Task: estimate the r²SCAN+rVV10 result for a surface Al atom (bonded to 3 O, and to Cl of the adsorbate; 0.1 Å below the adsorbate-free surface's top heavy atom) beside reacted BCl3 (split into BCl2 (on Al and O) and Cl (on Al)) on bare, unpassivated amorphous Al2O3 (areal coverage of 0.90 per square nanometer) (remark: one small patch, and a learned potential made the glass; other products may be lower).
Answer: shortest Al–O bond 1.68 Å, longest Al–O bond 1.80 Å and aluminum–chlorine bond distance to the adsorbate 2.26 Å